Simulation summary

When scandium cobalt ruthenium silicide (ScCoRuSi) [F-43m, #216] is calculated with r²SCAN, the K/μ is 1.84, the longitudinal sound velocity is 6.93 km s⁻¹, the shear wave velocity is 3.89 km s⁻¹, the v_m is 4.33 km s⁻¹, the Debye temperature (Θ_D) is 546 K and the minimum lattice thermal conductivity κ_min is 1.5 W/m-K.

We ran r²SCAN on scandium niobium ruthenium boride (ScNb2Ru5B2) [Cmmm, #65] and found that its C_abs/V of a small sphere in water (400–700 nm) is 6.7 μm²/μm³ and its C_abs/V of a small sphere in water (700–1350 nm) is 2.4 μm²/μm³.

We ran r2SCAN+U on lithium silver copper fluoride (Li4AgCu3F12) [Im-3, #204] and found that its volume per atom is 9.9 Å³/atom.

We ran r2SCAN+rVV10 on sodium holmium chloride (Na3HoCl6) [P2_1/c, #14] and found that its n(Ho 5d) per atom summed over filled states is 1.7, its n(Cl 3p) per atom summed over filled states is 5.6 and its occupied Cl 3p band centre relative to the VBM is -1.08 eV.

We ran r2SCAN shifted to the HSE06 gap on Nb3Si(PO4)6 [R3, #146] and found that its theoretical absorption onset energy minus bandgap is 0.02 eV, its E_onset (direct absorption, α = 10/μm) is 1.23 eV, its direct optical absorption coefficient α at λ = 589 nm is 0.00 per μm and its ideal solar cell efficiency η (thickness L = 0.5 μm, direct absorption) is 20.4 %.

When C13H17Cl2NO [P2_1, #4] is calculated with r2SCAN+rVV10, the n(N 2p) per atom summed over filled states is 3.5, the occupied N 2p band centre relative to the VBM is -7.06 eV, the n(Cl 3p) per atom summed over filled states is 5.4 and the occupied Cl 3p band centre relative to the VBM is -1.38 eV.

When the 193Ir Mössbauer spectrum of intermetallic Sr3Ir4Al4 [I-43m, #217] is calculated with r²SCAN, the Ir IS vs. Ir metal is 0.47 mm/s.

When Rb4CdSb2 [R-3m] is calculated with r2SCAN+rVV10, the average Bader volume of Rb is 35.6 Å^3, the average Bader volume of Cd is 43.2 Å^3 and the average Bader volume of Sb is 68.7 Å^3.

We ran r²SCAN on C18H13N5 [P-1] and found that its r2SCAN band gap without spin-orbit coupling is 0.87 eV.

We ran r2SCAN+rVV10 on C8H8CuN6O4 [P2_1/c, #14] and found that its n(Cu 3d) per atom summed over filled states is 9.3, its occupied Cu 3d band centre relative to the VBM is -2.74 eV, its n(C 2p) per atom summed over filled states is 2.3, its occupied C 2p band centre relative to the VBM is -6.47 eV, its n(O 2p) per atom summed over filled states is 4.2 and its occupied O 2p band centre relative to the VBM is -5.42 eV.

We ran r²SCAN on Cs2TcOBr5 [I4mm, #107] and found that its r2SCAN band gap without spin-orbit coupling is 0.80 eV.

We ran r2SCAN+rVV10 on potassium protactinium tin telluride (K3PaSn2Te6) [C2/m, #12] and found that its mean atoms-in-molecules (AIM) charge on K is 0.79 e, its mean atoms-in-molecules (AIM) charge on Pa is 1.91 e, its mean atoms-in-molecules (AIM) charge on Sn is 0.77 e and its mean atoms-in-molecules (AIM) charge on Te is -0.97 e.

When CaSc4Zn5 [P4/mmm] is calculated with r²SCAN, the V_zz(Ca) is -2.14 ×10²¹ V/m², the Ca-site field-gradient asymmetry parameter is 0.00, the magnitude of e²qQ/h at the Ca site is 2.11 MHz and the maximum calcium nuclear quadrupole resonance (NQR) frequency is 0.451 MHz.

When calcium tin nitride (Ca7Sn3N2) [Cmmm, #65] is calculated with HSE, the bandgap calculated with spin–orbit coupling (SOC) is 0.00 eV.

When cesium manganese fluoride (Cs2MnF6) [Fm-3m, #225] is calculated with HSE, the theoretical band gap is 5.56 eV.

We ran r²SCAN on UO2(SeO4) [P2_1/c, #14] and found that its E above hull is 0.0 meV/atom, its cohesive energy of the solid is 5.08 eV per atom, its mass density is 5.45 g/cm3 and its ΔE_f with SOC is -1.961 eV per atom. Experimentally, UO2(SeO4) (α) has a formation enthalpy of -1539.3 kJ/mol (single crystal, 298.15 K, solution calorimetry).

When Ga8As7P [F-43m, #216] is calculated with r2SCAN shifted to the HSE06 gap, the direct optical absorption coefficient α at λ = 589 nm is 3.6 per μm and the ideal solar cell efficiency η (thickness L = 0.5 μm, direct absorption) is 29.0 %.

When magnesium nickel silicide (MgNiSi) [Pnma, #62] is calculated with r²SCAN, the formation enthalpy is -0.43 eV per atom.

When Cs2Cu(CO3)2 [Fdd2, #43] is calculated with r2SCAN+U, the volume per atom is 17.5 Å³/atom.

We ran r²SCAN on Cu9Ag [P4/mmm] and found that its formation enthalpy is 0.04 eV per atom.

We ran r2SCAN+rVV10 on intermetallic Au5Bi6 [C2/m, #12] and found that its n(Au 5d) per atom summed over filled states is 9.6, its occupied Au 5d band centre relative to E_F is -4.70 eV, its n(Bi 6s) per atom summed over filled states is 1.9, its occupied Bi 6s band centre relative to E_F is -11.00 eV, its n(Bi 6p) per atom summed over filled states is 3.2 and its occupied Bi 6p band centre relative to E_F is -3.25 eV.

We ran r2SCAN+U on silver magnesium nickel fluoride (AgMgNiF6) [C2/c, #15] and found that its magnetization is 0.11 T.

When intermetallic LaMgZn10 [Pmmm, #47] is calculated with r²SCAN, the DOS at E_F is 0.26 per eV per atom.

We ran r²SCAN on intermetallic ScZrPt6 [P4/mmm, #123] and found that its reflectance trough wavelength is 530 nm and its reflectance at the dip minimum is 55 %.